Crystal & Symmetry & Case & Functional & Remark & Conduction band minimum below the vacuum level [eV] & measured \\
\hline
orthorhombic tridymite (O₂Si) & C222₁ & (110) slab, 13.1-Å-thick slab & PBEsol+D3(BJ) & - & 4.9 & O2Si (amorphous): electron affinity 0.9 eV (300 K, approximate) \\
BiSbTe₃ & R3m & isolated sheet, thickness 1 layer & PBE+D3 & doubtful & 4.2 & - \\
GeO₂(110) & C222₁ & 4.4-Å-thick slab & HSE06@PBE & - & 4.3 & - \\
BiSbSe₃ & R3m & isolated sheet, 2L & PBE+D3(BJ) & doubtful & 5.0 & - \\
O₄SeZn(001) & P2/c & 7.2-Å-thick slab & HSE06@PBE & doubtful: the cells may differ in a second way, such as a distortion that only some of them made, so their differences needn't come from the stated change & 5.5 & - \\
As₃Cs₆In(010) & P2₁/m & 12.9-Å-thick slab & r2SCAN & - & 1.3 & - \\
Hg3S2Te & P3m1 & (11-20) surface, 4.4 Å film & HSE06 & - & 3.8 & - \\
GeSeSnTe(110) & P4mm & 5.9-Å-thick slab & HSE06@PBE & doubtful: the step to a band edge, which was taken from another method's bands, may not hold here & 3.1 & - \\
GaInN₄Y₂(112̄0) & R3̄m & 8.4-Å-thick slab & PBEsol & - & 3.0 & - \\
6H-SZn(101̄0) & P6₃mc & 10.9-Å-thick slab & r2SCAN & - & 3.9 & SZn (cubic, F-43m): electron affinity 3.9 eV (298 K) \\
LiAlH4 & P-43m & (110) surface, 8.5 Å film & r2SCAN & - & 2.7 & - \\
GaSe & - & sheet & LDA & - & 3.6 & - \\
CdO & - & (001) film, about 12 Å thick, with Sr for the outermost Cd & PBEsol & - & 2.3 & - \\
BiF₆Na(001) & Fm3̄m & 13.0-Å-thick slab & HSE06@PBE & - & 6.5 & - \\
AsP & C2 & isolated sheet, 2L & PBE+D3 & - & 4.0 & - \\
antifluorite K2Se & Fm-3m & (111) surface, 17.2 Å film & PBE+D3 & - & 1.2 & - \\